DFT results

- low-density amorphous InGaZnO<sub>4</sub> (5.53 g/cm³), In atom (neighbours O at 2.05, 2.09, 2.15 and 2.40 Å; nearest metal Ga at 2.89 Å; 1.83 Å from the defect) at an O vacancy (charge +1; the missing O was bonded to 1 In and 2 Ga; nearest metals Ga at 1.7 Å, In at 1.8 Å, Ga at 2.5 Å, Zn at 3.4 Å and In at 3.4 Å): HSE06 on r2SCAN geometries (remark: not checked against measurements; a learned potential made the glass; this method's Ga and In couplings were 30 to 70% too small in two measured radicals; the isotropic part lacks core polarization; this form is never the stable one in HSE06) isotropic ¹¹⁵In hyperfine coupling 1322 MHz, principal ¹¹⁵In hyperfine value (smallest in size) 1254 MHz, principal ¹¹⁵In hyperfine value (middle in size) 1261 MHz, principal ¹¹⁵In hyperfine value (largest in size) 1452 MHz